First-principles data

r2SCAN gives monoclinic RuCa4Ba3 (C2/m) an enthalpy of formation of 0.1 eV per atom.